r2SCAN + SOC run on NaPt3B (space group P6/mmm, no. 191), r2SCAN-optimized geometry finished: mean Fermi velocity vF = 7.53 ×10⁵ m/s
LAK run on L12 TiRh3, r2SCAN-optimized geometry finished: mean Fermi velocity vF = 5.71 ×10⁵ m/s
r2SCAN + SOC run on Heusler ScNi2Sn, r2SCAN-optimized geometry finished: mean Fermi velocity vF = 4.17 ×10⁵ m/s
PBEsol run on BaRh3Pb6 (space group Cmcm, no. 63), r2SCAN-relaxed structure, c < a < b finished: mean Fermi velocity vF = 4.83 ×10⁵ m/s
PBEsol run on 6H-CaAlSi, r2SCAN-optimized geometry finished: mean Fermi velocity vF = 6.01 ×10⁵ m/s
HSE06 run on AlB2-type TaB2 (space group P6/mmm), r2SCAN structure finished: mean Fermi velocity vF = 11.3 ×10⁵ m/s
LAK run on gamma TiAl, r2SCAN-optimized geometry finished: mean Fermi velocity vF = 4.80 ×10⁵ m/s
r2SCAN + SOC run on AlB2-type ZrB2, r2SCAN-optimized geometry finished: mean Fermi velocity vF = 9.58 ×10⁵ m/s
HSE06 run on WRh3 (space group P6_3/mmc, no. 194), r2SCAN-optimized geometry finished: mean Fermi velocity vF = 5.02 ×10⁵ m/s
PBEsol run on Cu2ZrIn (space group Fm-3m, no. 225), r2SCAN-optimized geometry finished: mean Fermi velocity vF = 6.84 ×10⁵ m/s
PBEsol run on TaV2 Laves phase (space group Fd-3m, no. 227), r2SCAN-optimized geometry finished: mean Fermi velocity vF = 2.14 ×10⁵ m/s
r2SCAN run on Li2IrGa (space group F-43m), r2SCAN structure finished: mean Fermi velocity vF = 9.32 ×10⁵ m/s
LAK run on AlB2-type HfB2, r2SCAN-optimized geometry finished: mean Fermi velocity vF = 10.6 ×10⁵ m/s
PBEsol run on YGa2 (space group P6/mmm), r2SCAN structure (remark: the lattice has imaginary phonons at 295 K in one or more functionals) finished: mean Fermi velocity vF = 6.97 ×10⁵ m/s
PBEsol run on Ta2CrB2 (space group P4/mbm, no. 127), r2SCAN-optimized geometry finished: mean Fermi velocity vF = 3.60 ×10⁵ m/s
LAK run on CaRh2P2 (space group I4/mmm, no. 139), r2SCAN-optimized geometry finished: mean Fermi velocity vF = 3.77 ×10⁵ m/s
HSE06 run on B2 LuAu (space group Pm-3m), r2SCAN structure finished: mean Fermi velocity vF = 9.91 ×10⁵ m/s
PBEsol run on SrAg4Sb2 (space group R-3m, no. 166), r2SCAN-optimized geometry finished: mean Fermi velocity vF = 6.55 ×10⁵ m/s
HSE06 run on HfSb2 (space group Pnnm), r2SCAN structure, axes c < a < b finished: mean Fermi velocity vF = 4.73 ×10⁵ m/s
r2SCAN + SOC run on SrAu2Sn2 (space group P4/nmm, no. 129), r2SCAN-optimized geometry finished: mean Fermi velocity vF = 8.25 ×10⁵ m/s
PBEsol run on Sc3MgRu2 (space group P4/mmm, no. 123), r2SCAN-optimized geometry finished: mean Fermi velocity vF = 5.16 ×10⁵ m/s
r2SCAN run on Chevrel-phase AgMo6S8, r2SCAN-optimized geometry finished: mean Fermi velocity vF = 2.16 ×10⁵ m/s
PBEsol run on Heusler ScCu2Ga (space group Fm-3m, no. 225), r2SCAN-optimized geometry finished: mean Fermi velocity vF = 6.57 ×10⁵ m/s
PBEsol run on BaMo3Se3 (space group P6_3/m, no. 176), r2SCAN-optimized geometry finished: mean Fermi velocity vF = 3.94 ×10⁵ m/s